4H-silicon carbide (space group P6_3mc), silicon-site titanium complexed with an interstitial nitrogen atom (Ti_Si–N_i), 4H, Si(k) site, q = 0, S = 1/2, approx. Cs symmetry by r²SCAN on HSE06 geometries -> integrated spin density summed over all C sites 0.35 electrons, integrated spin density summed over all N sites 0.47 electrons, integrated spin density summed over all Si sites 0.18 electrons, integrated spin density summed over all Ti sites -0.01 electrons
diamond (carbon), substitutional rhodium (Rh_C), q = 0, S = 1/2, approximately C_3v symmetry by DD-PBE0 on HSE06 geometries -> integrated spin density summed over all C sites 0.72 electrons, integrated spin density summed over all Rh sites 0.28 electrons